## orthorhombic CoNiCu3 in Fmm2, Fmm2 order
PBEsol results
magnetization M: 0.42 μB per atom

## monoclinic Mo2As2P in Cm
AM05 results
calculated energy band gap: 0.00 eV

## MnPtAg2 in P4/mmm, at 2.5 GPa
BEEF-vdW results
magnetization M: 1.18 μB per atom

## tetragonal Pd2CuAl in P4/mmm, on the lattice of Pd2CuIn
vdW-DF-C09 results
calculated energy band gap: 0.00 eV

## tetragonal Zr5W3 in P4/mmm
LDA results
near-Fermi-level density of states (DOS, window half-width ≈ 0.2 eV): 1.472 states/eV per atom

## tetragonal La3Ni2C6 in I4/mmm
PET-MAD-S 1.6 (machine-learned potential) results
lowest optical phonon frequency at Γ (imaginary shown as negative): -350.9 cm-1

## tetragonal BaPbCu2Se2F2 in P4mm
WC results
calculated minimum direct energy gap: 1.229 eV

## Nb3Ru5Ni4 in Pmmm, -1% biaxial strain in the (100) plane
HISS results
near-Fermi-level density of states (DOS, window half-width ≈ 0.4 eV): 0.431 states/eV per atom
energy relative to the unstrained structure: 3.860 meV per atom
average in-plane stress (tensile positive): -4.755 GPa

## Pt3Al in Pm-3m, +1% biaxial strain in the (111) plane
r2SCAN results
unit-cell parameter a: 3.907 Å
theoretical density: 17.06 g cm⁻³
⟨d_NN⟩: 2.746 Å
shortest center-to-vertex distance in the Pt coordination polyhedron: 2.746 Å
longest Pt–neighbour distance in the first coordination sphere: 2.779 Å
out-of-plane strain ε_⊥ for the (111) orientation: -0.813 %
experiment: unstrained Pt3Al (Cu3Au type, Pm-3m): a = 3.876 Å; unstrained Pt3Al (phase not stated): density 17.453 g/cm³ (X-ray)

## cubic Ru7Co in Fm-3m
r2SCAN results
volume: 13.2 A^3/atom

## orthorhombic AlNbRu2Co2 in Imm2
r2SCAN results
near-Fermi-level density of states (DOS, window half-width ≈ 0.2 eV): 0.912 states/eV per atom

## C18H16Cl2N4O2Te2 in P-1
rVV10 results
remark: without LO-TO splitting
highest optical phonon frequency at Γ: 3215 cm-1

## trigonal TiVCSi in P-3m1, -0.8% uniaxial strain along [0001]
AM05 results
near-Fermi-level density of states (DOS, window half-width ≈ 0.2 eV): 0.420 states/eV per atom
energy relative to the unstrained structure: 0.631 meV per atom
axial stress under uniaxial loading (tensile positive): -2.263 GPa

## monoclinic Cd3BeS2Te2 in Pm, +1.5% biaxial strain in the (001) plane
PBEsol results
calculated minimum direct energy gap: 0.397 eV

## tetragonal SrMoCO2 in P4/mmm
optB88-vdW results
remark: doubtful: it includes the strain energy of another functional's geometry
formation energy from the elements: -1.62 eV/atom

## rhombohedral LiScTi2O6 in R3
r2SCAN results
volume: 10.5 A^3/atom